First-principles data

r²SCAN gives Li2CoH7 in Fmm2 a formation energy of -0.2 eV per atom.